thermal ALD of Rh on Rh(111) from Rh(MeCp)(chd), then CH3CH2I, then H2, doses: 10 Pa for 2 s then 100 Pa for 10 s then 100 Pa for 10 s, with 5 s purges, chd: 1,3-cyclohexadiene
functional: a mean-field microkinetic model on optB88-vdW//rev-vdW-DF2 (worse than guessing on published processes)
remark: this model missed its lab check; the model has no sink for the precursor's carbon, so any that stays limits growth; self-limited growth
net Rh growth per cycle at 400 °C: 1.9 atoms/nm²

RhSi growth on the Si-terminated (011) surface of MnP-type RhSi (lattice parameters b < a < c) by thermal ALD with RhH(PF3)4 first and SiH3N(CH3)2 second, doses: 10 Pa for 2 s then 100 Pa for 10 s, with 5 s purges
functional: a mean-field microkinetic model on r2SCAN+rVV10//rev-vdW-DF2 (worse than guessing on published processes)
remark: this model missed its lab check; growth from the precursor alone may be false; saturation is unsure, as dense layers rebuild the surface; no growth of RhSi, with solid C favoured; that may be false, as this functional puts deposition too far uphill
net Rh growth per cycle at 200 °C: 0.00 atoms/nm²
net Si growth per cycle at 200 °C: 0.00 atoms/nm²